Simulation summary

According to r2SCAN, the (100) surface of Al2HfO5 in Cmcm (ending in Al2HfO5 over Al2HfO5) has an outward displacement of the outermost Al atoms relative to the slab centre of -0.15 Å and an outward displacement of the outermost Hf atoms relative to the slab centre of 0.05 Å.
According to r2SCAN, the CuLa4LiO8(110) surface in Cmmm (terminated by a half layer of Li, with La beneath) has an outward displacement of the outermost Li atoms relative to the slab centre of -0.32 Å.
According to r2SCAN, the ilmenite TiMgO3(0001) surface (Mg-terminated, with 3 O beneath) has an outward displacement of the outermost Mg atoms relative to the slab centre of -0.62 Å.
At the r2SCAN level, the (105) surface of Sc5AsS4 in Immm (ending in Sc5AsS4 over Sc5AsS4) shows an outward displacement of the outermost S atoms relative to the slab centre of 0.08 Å and an outward displacement of the outermost As atoms relative to the slab centre of 0.29 Å.
According to r2SCAN, the Ca2SiO4(011) surface in P2_1/c (CaO-terminated, with Ca beneath) has an outward displacement of the outermost Ca atoms relative to the slab centre of -0.23 Å and an outward displacement of the outermost O atoms relative to the slab centre of -0.15 Å.
At the r²SCAN+rVV10 level, the Tl2PbSe2O8(10-11) surface in R-3m (terminated by a half layer of Pb, with Tl beneath) shows an outward displacement of the outermost Pb atoms relative to the slab centre of -0.56 Å.
At the r2SCAN level, the CuLuSrSe3(130) surface in Cmcm (Cu-terminated, with SrSe beneath) shows an outward displacement of the outermost Cu atoms relative to the slab centre of -0.49 Å.
According to r2SCAN, the NiSi(010) surface in Pmmn (NiSi-terminated, with NiSi beneath) has an outward displacement of the outermost Ni atoms relative to the slab centre of -0.17 Å and an outward displacement of the outermost Si atoms relative to the slab centre of -0.03 Å.
At the r2SCAN level, the alpha-W2YKO8(110) surface (O-terminated, with 2 O beneath) shows an outward displacement of the outermost O atoms relative to the slab centre of 0.01 Å.
At the r2SCAN level, the Co3Ni2O8(110) surface in C2/m (O-terminated, with O and Ni beneath) shows an outward displacement of the outermost O atoms relative to the slab centre of 0.04 Å.
At the r2SCAN level, the Ag4Sc5Si6(001) surface in Immm (Sc-terminated, with 2 Ag beneath) shows an outward displacement of the outermost Sc atoms relative to the slab centre of -0.22 Å.
According to r2SCAN, the LaAsS3(100) surface in Pna2_1 (terminated by S (out of AsS), with As (out of AsS), La, S, S, S, S, La, AsS, AsS and La beneath) has an outward displacement of the outermost S atoms relative to the slab centre of 0.05 Å.